Simulation summary

According to DFT (r2SCAN), AlGaSiO₅ (No. 62) has a magnetization M of 0.0 μB/atom.
At the DFT (r2SCAN) level, AlNdSrGeO₆ (No. 11) (remark: 4f moments left out) shows a magnetization M of 0.0 μB/atom.
According to r2SCAN+rVV10, scandium antimonide (ScSb) (No. 194) has a magnetization M of 0.0 μB/atom.
At the r2SCAN+rVV10 level, SnSeO₄F₂ (No. 85) shows a magnetization M of 0.0 μB/atom.
According to DFT (r2SCAN), Sr3AcMnFeTi2O12 (I41/amd) has a magnetization M of 0.0 μB/atom.
According to DFT (r2SCAN), Al₄Ni₅Si₄ (No. 215) has a magnetization M of 0.0 μB/atom.
According to DFT (r2SCAN), Mn₁₃Si₂ (No. 2) (remark: the magnetic order is undecided) has a magnetization M of 0.0 μB/atom.
According to DFT (r2SCAN), Gd₉La₇Si₈O₄₀ (No. 1) (remark: the magnetic order is undecided) has a magnetization M of 0.1 μB/atom.
At the DFT (r2SCAN) level, Sn₂Ir₃Y (No. 59) shows a magnetization M of 0.0 μB/atom.
According to HSEsol, Re₂Ag₆O₈TeSe (No. 4) has a magnetization M of 0.0 μB/atom.
At the DFT (r2SCAN) level, ScAgBaSeS₂ (No. 11) shows a magnetization M of 0.0 μB/atom.
According to DFT (r2SCAN), IrSr₂LiO₆ (No. 87) (remark: the magnetic order is undecided) has a magnetization M of 0.2 μB/atom.
At the DFT (r2SCAN) level, K2Hf2SnO7 (Pnma) shows a magnetization M of 0.0 μB/atom.
At the DFT (r2SCAN) level, ZrZn₂K₂S₅ (No. 36) shows a magnetization M of 0.0 μB/atom.
At the DFT (r2SCAN) level, Sn₁₄ZnPd₁₅La₁₈ (No. 38) shows a magnetization M of 0.0 μB/atom.
According to r2SCANh, Rb2PtGeTe4 (I4/mcm) has a magnetization M of 0.0 μB/atom.